DFT results

Cu2P in Fm-3m, #225 | HISS | calculated energy gap: 0.00 eV
Nb2PtAl3 in Cmmm, #65 | HSE06 | volume: 15.8 Å3/atom
GeSi2 in P-3m1, #164 | SCAN | volume: 20.9 Å3/atom
Pb2SnBr6 in R-3m, #166 | r2SCAN | calculated smallest direct gap: 2.609 eV
Ag4AuSn in C2, #5, -2.4% axial strain in the [001] direction | PBEsol | calculated energy gap: 0.00 eV
Mg3ZnO4 in P4/mmm, #123 | LDA (remark: doubtful: it includes the strain energy of another functional's geometry) | formation energy per atom: -2.69 eV atom⁻¹
CdHgSeTe in Pm, #6, +1.6% [001] uniaxial strain, lateral dimensions fixed | N12 | E_strain: 1.295 meV atom⁻¹ | uniaxial stress (tension positive): 1.015 GPa
MgGeAs2 in Pna21, #33 | PET-MAD-S 1.6 (machine-learned potential) (remark: without LO-TO splitting) | highest optical phonon frequency at Γ: 296 cm⁻¹